[PBEsol on HSE06 geometries] wurtzite GaN in P63mc, Os on Ga's site, charge +3, spin 1, about C3v symmetry, nucleus: Ga with 4 N at 1.91 to 2.07 Å, 3.27 Å from the atom with the most spin, mean of 6 alike: quadrupole coupling eQVzz/h of ⁶⁹Ga = 40.6 MHz, net spin on the atom (in its Voronoi cell) = 0.016 electrons
[HSE06] β-Ga2O3 in C2/m, Li on Ga's site next to Si on Ga's site, charge 0, spin 1/2, on the Ga site with 4 O at a mean 1.84 Å and the Ga site with 4 O at a mean 1.84 Å, about C1 symmetry, nucleus: Ga with 4 O at 1.81 to 1.89 Å, 1.89 Å from the atom with the most spin: quadrupole coupling eQVzz/h of ⁶⁹Ga = -24.8 MHz, field-gradient asymmetry η = 0.73, net spin on the atom (in its Voronoi cell) = -0.006 electrons, net s spin on the atom (in its PAW sphere) = -0.005 electrons, net p spin on the atom (in its PAW sphere) = -0.010 electrons, net d spin on the atom (in its PAW sphere) = 0.005 electrons